Q: What does r2SCAN+D3(BJ)-ATM give for Ca₄N₂HCl [R3̄m, #166] (remark: without LO-TO splitting)?
A: The ω_max(Γ) is 853 1/cm.

Experimentally, unstrained MoAs2 (C2/m) has a band gap of 0 eV (a metal, no gap).
Q: What does DFT-r2SCAN give for MoAs₂ (molybdenum diarsenide) [C2/m, #12] (at the lattice parameters of TaAs₂)?
A: The calculated band-gap energy is 0.0 eV.

Task: estimate the DFT-HSE06 result for ScCuGeS₄ [I4̄, #82].
Answer: calculated band-gap energy 2.4 eV

Q: What does SCAN give for Be₂Na₂AsP [C2/m, #12]?
A: The ΔE_mix vs. P63/mmc NaBeP and P63/mmc NaBeAs is 2.395 meV/atom.

Task: estimate the DFT-PBEsol result for CuPd₂Hf [I4/mmm, #139].
Answer: B_0 187 GPa

Task: estimate the M08-HX result for Hg₃K₃Rb₃Te₂Se [Imm2, #44].
Answer: calculated min. direct gap 4.386 eV

Q: What does HSEsol give for Al₃InN₂Sb₂ [Cm, #8]?
A: The density of states N(E) averaged over approximately E_F ± 0.2 eV is 0.117 states/eV per atom.

Q: What does PET-OMAD-S (machine-learned potential) give for Hf3W2 [R-3m]?
A: The elastic constant C44 is 44.33 GPa, the isotropic Poisson ratio (VRH) is 0.345, the longitudinal sound velocity v_l (polycrystalline) is 3.577 km s⁻¹, the polycrystalline transverse sound velocity is 1.740 km s⁻¹ and the θ_D^el is 218.8 K.

Q: What does DFT-r2SCAN give for AlGaIn₂O₆ [P6̄m2, #187] (pressurized to 10 GPa)?
A: The average volume per atom is 11 Å³ per atom.

Q: What does DFT (LDA) give for Ba₄N₂HBr [R3̄m, #166] (+1.5% (0001) biaxial strain)?
A: The calculated min. direct gap is 1.071 eV.

Q: What does optB86b-vdW give for IrRu₂CoSc₂ [C2/m, #12]?
A: The density of states N(E) averaged over approximately E_F ± 0.4 eV is 1.012 states/eV per atom, the spin polarization ratio near the Fermi energy is -14.22 % and the largest local magnetic moment (spin contribution) is 0.662 Bohr magnetons.

Task: estimate the PBEsol+SOC result for CuPtCo [Imm2, #44].
Answer: calculated band-gap energy 0.0 eV

Q: What does MACE-MPA-0 (machine-learned potential) give for BaSrIr2Ge6 [Amm2]?
A: The average volume per atom is 21 Å³ per atom.

Task: estimate the DD-PBE0 result for BBr₃ (tribromoborane) [P6₃/m, #176] (pressurized to 1 GPa).
Answer: calculated band-gap energy 6.3 eV

Q: What does DFT-HSE06 give for Ga₃BaSi [I4mm, #107]?
A: The B_0 is 57 GPa.

Task: estimate the r2SCAN+SOC result for GaInB₂As₄ [Amm2, #38].
Answer: average volume per atom 19 Å³ per atom

As measured, GeS (orthorhombic, Pnma) has a band gap of 1.65 eV (direct).
Task: estimate the DFT-HSE06 result for cubic germanium monosulfide [Fm3̄m, #225].
Answer: calculated band-gap energy 0.0 eV

Q: What does PET-OMat-S (machine-learned potential) give for Al₂NP [Pmc2₁, #26] (-2% (010) biaxial strain)?
A: The E_strain is 8.071 meV/atom and the average in-plane normal stress (+ tensile, − compressive) is -4.330 GPa.

Task: estimate the DFT-PBEsol result for Ca4SnPbTe6 [C2/m].
Answer: E_f -1.2 eV per atom

Q: What does DFT-PBEsol give for Mg₄CdO₅ [I4̄m2, #119] (+2.25% [001]/[100] shear strain)?
A: The lowest Γ-point phonon frequency excluding acoustic modes (imaginary reported as negative) is 76.48 1/cm, the average ε_∞ is 3.602 and the directionally averaged long-wavelength refractive index is 1.898.

Task: estimate the DFT-HSE06 result for Ru2PtNi [Cmmm] (+0.8% biaxial strain in the (100) plane).
Answer: calculated band-gap energy 0.0 eV

Task: estimate the r2SCAN+D3(BJ) result for antiperovskite SnSr₃O.
Answer: E_f -1.8 eV per atom

Task: estimate the r2SCAN+SOC result for CuRhZr₄ [Cmmm, #65].
Answer: density of states N(E) averaged over approximately E_F ± 0.2 eV 0.540 states/eV per atom

Q: What does DFT-r2SCAN give for Sn₂Cd₂SeTe₃ [R3m, #160]?
A: The E_f is -0.4 eV per atom.

Task: estimate the BLYP result for Zn₂PtCa [P4/mmm, #123].
Answer: density of states N(E) averaged over approximately E_F ± 0.2 eV 0.395 states/eV per atom, polarization-averaged intraband plasma energy 6.360 eV, ab-plane unscreened plasma frequency 6.436 eV, unscreened plasma frequency along c 6.206 eV, ρ × λ (directional average) 11.12 10⁻¹⁶ Ω m² and basal-plane ρλ 11.23 10⁻¹⁶ Ω m²

Task: estimate the MS0 result for Mo2SSe2Te [R3m] (remark: doubtful: it includes the strain energy of another functional's geometry).
Answer: E_f -0.6 eV per atom

Q: What does optB88-vdW give for Bi₃Al₂Ga [Imm2, #44] (remark: without LO-TO splitting)?
A: The ω_max(Γ) is 268 1/cm.

Q: What does DFT-HSE06 give for Ca₃SeC₃ [Cmmm, #65] (+0.5% uniaxial deformation along [010])?
A: The calculated min. direct gap is 1.088 eV, the E_strain is 0.270 meV/atom and the uniaxial stress σ (positive in tension) is 0.820 GPa.

Q: What does SCAN0 give for Nb₂SrBa₃O₉ [P3̄m1, #164] (-1.5% (101̄0) biaxial strain)?
A: The calculated band-gap energy is 5.6 eV.

Q: What does PET-MAD-S 1.6 (machine-learned potential) give for Zn₂LiRu [Fm3̄m, #225]?
A: The E_f is -0.1 eV per atom.

Task: estimate the rVV10 result for BiSbSe2Te [Cm] (remark: doubtful: the gap is so narrow that the bands may be inverted).
Answer: harmonic mean of the directional hole effective masses 0.165 m₀

Q: What does LAK give for BiCd₂Ag₃O₆ [C2/m, #12] (remark: doubtful: the gap is so narrow that the bands may be crossed or inverted)?
A: The calculated min. direct gap is 0.127 eV.